Calculated properties

## t-phase HfO2 (P42/nmc) with 3.12% Ca (cation-site basis) and 1.56% compensating O vacancies (O-site basis), epitaxially strained to the (111) plane of the polar phase at +1% biaxial strain, in its own lowest-energy orientation, single Hf31CaO63 SQS
r2SCAN results
remark: not checked against measurements; the tetragonal cell is distorted, and is tetragonal only on average
mean optical permittivity: 4.64

## bare Ru(0001) slab, tetrakis(tert-butoxo)hafnium adsorbed on a full inhibitor layer of ethanol (bound by EtOH → C2H5O* + ½ H2; 5.7 per nm²), less one molecule per cell,, 1.57 nm² supercell
r2SCAN+rVV10 results
shortest distance from the molecule's H to an inhibitor's H: 2.20 Å
height of the precursor's Hf above the undisturbed layer's top heavy atom: 3.5 Å
net Bader charge of the adsorbed molecule: 0.01 e

## Cl-covered Si(001)-2×1, reaction Ge2H6(g) + Cl* → GeH3* + GeH3Cl(g) (exchange with a surface group; the two bonds swap partners) at a surface Si atom, 2.36 nm² surface cell
HSE06-D3(BJ)//r2SCAN+rVV10 results
remark: not checked against measurements; other bonds change too; the product isn't quite the equation's
reverse barrier (from the adsorbed products): 0.64 eV

## a-InGaZnO4 (low density, 5.24 g/cc), O atom (bonded to 1 In, 1 Ga and 1 Zn; 3.88 Å from the defect) at an O vacancy (charge +2; the missing O was bonded to 1 In and 2 Ga; nearest metals Ga at 1.9 Å, Ga at 2.2 Å, In at 2.7 Å, Ga at 3.2 Å and Zn at 3.5 Å)
HSE06 on r2SCAN geometries results
remark: such values missed their lab check; a learned potential made the glass
quadrupole coupling C_Q of ¹⁷O: 5.05 MHz

## acetone adsorbed on hydroxylated monoclinic HfO2(-111), with 2.3 terminal OH and 2.3 bridging OH per nm², undissociated, 0.76 molecules/nm²
r2SCAN+rVV10 results
remark: a bond of the surface opens
net Bader charge on the adsorbate: -0.13 e
vacuum level shift on adsorption: -0.50 eV

## gas-phase reaction Hf(OiPr)4 + NH3 → Hf(NH2)(OiPr)3 + iPrOH
ωB97M-V//PBE0-D3(BJ) results
remark: not checked against measurements; the saddle lies below the separated products; the barrier from the reactants' complex may be much higher
activation enthalpy at 298 K (one step, from separated reactants): 34.4 kJ/mol
Gibbs energy of activation at 298 K and 1 bar (one step, from separated reactants): 90 kJ/mol
Gibbs energy of activation at 500 K and 1 bar (one step, from separated reactants): 127 kJ/mol
Gibbs energy of activation at 700 K and 1 bar (one step, from separated reactants): 164 kJ/mol

## gaseous NbO2Br, name: bromodioxoniobium
ωB97M-V//ωB97X-D3(BJ) results
O 2p share of the orbital emptied by vertical ionization: 97 %
root-mean-square radius of the orbital emptied by vertical ionization: 1.6 Å

## exchange reaction MoBr4(g) + Si2H6(g) → MoHBr3(g) + SiH3SiH2Br(g)
CCSD(T)//ωB97X-D3(BJ) results
remark: not checked against measurements
reaction enthalpy at 298 K: 33.6 kJ/mol

## M-phase (P21/c) Hf0.5Zr0.5O2 (010) film with 6 layers of metal ions and vacuum on both sides, Hf and Zr on alternating planes, each surface covered with 2 NH3 per 27 Å² cell
r2SCAN+rVV10 results
remark: not checked against measurements; sensitive to the arrangement of H
mean bond length of O bound to 3 cations (at the face with the higher vacuum level): 2.13 Å
mean Bader charge of O bound to 3 cations (at the face with the higher vacuum level): -1.33 e
mean bond length of OH bound to 2 cations (at the face with the higher vacuum level): 2.20 Å
mean Bader charge of OH bound to 2 cations (at the face with the higher vacuum level): -0.72 e

## *Rh(CH2CHCH2)(CO)2 → *Rh(CH2CHCH)(CO)2 + *H over Rh(111)
rev-vdW-DF2 results
C-H distance in the transition state (breaking bond): 1.56 Å
magnitude of the transition state's imaginary frequency (rigid slab): 782 cm-1
net Bader charge on the adsorbate in the transition state: -0.53 e
zero-point correction to the forward barrier: -0.21 eV

## benzene adsorbed on bare monoclinic ZrO2(-111), undissociated, 0.75 molecules/nm²
ωB97M-V//r2SCAN+rVV10 results
adsorption energy (negative if bound): -1.00 eV

## wurtzite Al0.75Sc0.25N with Y on 2.08% of the cation sites, stress-free, one quasi-random Al35Sc12YN48 cell
HSE06 on r2SCAN+rVV10 geometries results
remark: this method missed its lab check
computed band gap (counting any defect levels): 4.8 eV